Simulation summary

Compound	Functional	Drive-in distance [nm]	Sheet rho [Ω/sq]	Junction slope [nm/decade]	Active dopant conc. (surface) [10¹⁹ cm⁻³]
junction in Si obtained by diffusing P for 0.0015 s at 1250 °C from a 20 nm surface layer at 1×10²¹ cm⁻³ into a substrate with 1×10¹⁸ cm⁻³ B	VASP (r²SCAN) with the Fermi model	10.4	200	0.894	33.8
layer of silicon 33 nm thick, doped with 3×10²⁰ cm⁻³ arsenic on a substrate with 5×10¹⁸ cm⁻³ boron and held at 1250 °C for 0.0044 s with the interstitial concentration scaled by a factor of 5	our DFT code (PBEsol)	2.75	172	0.698	24.6